DFT results

Q: What does DFT-r2SCAN give for an O atom (bonded to 4 In; 2.91 Å from the defect) at an O vacancy (charge +2; the missing O was bonded to 2 In and 2 Zn; nearest metals In at 2.0 Å, Zn at 2.5 Å, In at 2.6 Å, Zn at 3.1 Å and Zn at 3.3 Å) in low-density a-InGaZnO₄ model with ρ = 5.53 g·cm⁻³ (remark: such values missed their lab check; a learned potential made the glass; includes a lasting rearrangement of the glass)?
A: The ¹⁷O quadrupolar coupling constant C_Q is 2.75 MHz and the asymmetry ηQ of the quadrupole coupling tensor is 0.63.

Q: What does r²SCAN with semicore states give for an O atom (bonded to 1 In and 2 Zn at 1.90 to 2.14 Å) in amorphous In-Ga-Zn oxide (In:Ga:Zn = 1:1:2) (defect-free, quenched sample 5) (remark: such values missed their lab check; a learned potential made the glass)?
A: The ¹⁷O quadrupolar coupling constant C_Q is 3.78 MHz.

Task: estimate the LAK on r²SCAN geometries result for an O atom (bonded to 1 Ga and 2 Zn; 3.56 Å from the defect) at interstitial H (charge +1; as a hydroxyl; nearest metals Ga at 2.4 Å, Ga at 2.5 Å, Ga at 2.5 Å, Ga at 2.7 Å and In at 3.2 Å) in non-crystalline In–Ga–Zn oxide with [In]:[Ga]:[Zn] = 1:3:2 (remark: such values missed their lab check; a learned potential made the glass).
Answer: ¹⁷O quadrupolar coupling constant C_Q 4.74 MHz

Q: What does DFT-r2SCAN give for an O atom (bonded to 4 In; to 3 In without the defect; 2.40 Å from the defect) at an O vacancy holding one H (charge -1; as H on metal; the missing O was bonded to 4 In; nearest metals In at 1.8 Å, In at 2.0 Å, In at 2.6 Å, In at 2.8 Å and In at 3.4 Å) in amorphous In-Ga-Zn oxide (In:Ga:Zn = 4:1:1) (remark: such values missed their lab check; a learned potential made the glass; it may ionize in a larger cell; metals trap two of the electrons, and in HSE06 such forms are almost never as stable as charge +1)?
A: The ¹⁷O quadrupolar coupling constant C_Q is 2.45 MHz and the asymmetry ηQ of the quadrupole coupling tensor is 0.33.